{"formula": "hexagonal gallium mononitride", "case": "biaxially strained by +3% in the (0001) plane, cell otherwise fixed", "xc": "GLLB-SC", "mh* (harmonic average over directions) [m₀]": 0.336, "measured": "unstrained GaN (P63mc): hole mass = 0.6 m_e (density-of-states)"}
{"formula": "TeMoO6", "sg": "P4/mbm", "case": "pressurized to 5 GPa", "xc": "DFT-LDA", "mh* (harmonic average over directions) [m₀]": 1.650}
{"formula": "AlGa5N6", "sg": "P-6m2", "xc": "RPBE+D3", "mh* (harmonic average over directions) [m₀]": 1.746}
{"formula": "Ba2TiSnO6", "sg": "P4/mmm", "xc": "LAK", "remark": "doubtful", "mh* (harmonic average over directions) [m₀]": 1.494}
{"formula": "TiSiC2", "sg": "P63mc", "case": "(0001) in-plane biaxial strain of +1.5%", "xc": "DFT-LDA", "mh* (harmonic average over directions) [m₀]": 0.783}
{"formula": "scandium orthoarsenate (ScAsO4)", "sg": "I-4", "xc": "optB86b-vdW+U", "remark": "doubtful", "mh* (harmonic average over directions) [m₀]": 3.402}
{"formula": "ordered AlP0.25Sb0.75", "sg": "Pmm2", "xc": "DFT (PBE)", "remark": "doubtful", "mh* (harmonic average over directions) [m₀]": 0.334}
{"formula": "GeSi2O6", "sg": "C2", "case": "+0.8% uniaxial strain along [001]", "xc": "DFT-LDA", "remark": "doubtful", "mh* (harmonic average over directions) [m₀]": 3.382}
{"formula": "CaSrTi2O6", "sg": "P4mm", "xc": "DFT (r2SCAN)", "remark": "doubtful", "mh* (harmonic average over directions) [m₀]": 1.363}
{"formula": "LaBi2O4Cl", "sg": "P4/mmm", "case": "with the lattice vectors of YBi2O4Cl", "xc": "DFT (PBEsol)", "mh* (harmonic average over directions) [m₀]": 0.835, "Voigt–Reuss–Hill shear modulus [GPa]": 42.70, "E_VRH [GPa]": 112.4, "elastic stiffness c11 [GPa]": 191.4, "elastic stiffness c12 [GPa]": 108.7}
{"formula": "HgMnTe2", "sg": "Cm", "xc": "PBE+U", "remark": "doubtful: the gap is so narrow that the bands may be inverted", "mh* (harmonic average over directions) [m₀]": 0.113}
{"formula": "MgCdHF3", "sg": "Cmcm", "case": "(001) in-plane biaxial strain of +0.5%", "xc": "GLLB-SC", "remark": "doubtful", "mh* (harmonic average over directions) [m₀]": 1.662}